Formula  Space group  Method  Linear pressure coefficient of Eg [meV/GPa]  Theoretical band-gap deformation potential dE_g/d ln V [eV]  Modulus of hydrostatic compression [GPa]
O7SnTi2Zn2  Cmcm, orthorhombic  DFT (r2SCAN)  -34.0  1.91  56.2